Computed values

- CoBr2·6H2O (C2/m): r²SCAN+U+rVV10 mean Bader basin volume (Co) 9.9 Å³, mean Bader basin volume (O) 17.3 Å³, mean Bader basin volume (H) 2.0 Å³, mean Bader basin volume (Br) 35.9 Å³
- Ba2ScZrS6 (P21/c): r²SCAN+rVV10 volume 24.8 Å³ per atom
- Ba2CdZnO2Te2 (P3m1): r²SCAN+rVV10 energy above hull 21 meV/atom, cohesive energy 4.07 eV/atom, density 5.76 g/cm³, formation energy with spin-orbit coupling -1.798 eV/atom
- C10H12N2O8S2 (P-1): r²SCAN+rVV10 hole mass (at 14° from [1−11]) 44 m_e